Simulation summary

AlCu (010) (space group P21/m), d_slab = 8.0 Å
functional: PBEsol
surface energy: 1.52 J/m2

CaMn4Ge6 (001) (space group I-42m), d_slab = 13.1 Å
functional: HSE06
remark: doubtful: it includes the strain energy of another functional's geometry
surface energy: 0.76 J/m2

SrNbO3 (001) (space group Pnma), d_slab = 5.7 Å
functional: MACE-MPA-0 (machine-learned potential)
surface energy: 0.75 J/m2

MgCdTe2 (010) (space group C2/m), d_slab = 6.3 Å
functional: r2SCAN
surface energy: 0.57 J/m2

BaRh2Sb (10-10) (space group R-3m), d_slab = 6.5 Å
functional: HSE06
remark: doubtful: it includes the strain energy of another functional's geometry
surface energy: 1.25 J/m2

Hf3Al2 (100) (space group P42/mnm), d_slab = 7.5 Å
functional: HSE06
remark: doubtful: it includes the strain energy of another functional's geometry
surface energy: 2.13 J/m2

Hf3TaNi2 (space group Fmm2), (110) surface, 8.8 Å film
functional: BEEF-vdW
remark: doubtful: it includes the strain energy of another functional's geometry
surface energy: 2.20 J/m2

Ni2CuAl2 (11-20) (space group R3m), d_slab = 6.7 Å
functional: HSE03
remark: doubtful: it includes the strain energy of another functional's geometry
surface energy: 1.60 J/m2

GaAlAsSb (010) (space group Cm), d_slab = 13.3 Å
functional: HSE03
remark: doubtful: it includes the strain energy of another functional's geometry
surface energy: 0.43 J/m2

RuIr8 (110) (space group I4/mmm), d_slab = 22.9 Å
functional: PBEsol
surface energy: 3.27 J/m2

HgZn4Se2Te3 (space group R3m), (11-20) surface, 4.2 Å film
functional: r2SCAN+SOC
remark: doubtful: it includes the strain energy of another functional's geometry
surface energy: 0.20 J/m2

Ba4InO (space group I41/a), (001) surface, 18.0 Å film
functional: HSE06
remark: doubtful: it includes the strain energy of another functional's geometry
surface energy: 0.33 J/m2

Ta4NbW5 (110) (space group P4/mmm), d_slab = 9.1 Å
functional: r2SCAN+SOC
remark: doubtful: it includes the strain energy of another functional's geometry
surface energy: 3.04 J/m2

Ca2NiCu (11-20) (space group R3m), d_slab = 4.0 Å
functional: WC
surface energy: 1.07 J/m2

SrNiGe3 (100) (space group I4mm), d_slab = 8.7 Å
functional: HSE06
remark: doubtful: it includes the strain energy of another functional's geometry
surface energy: 0.82 J/m2

CuZnBi (110) (space group F-43m), d_slab = 10.9 Å
functional: PBEsol
surface energy: 0.65 J/m2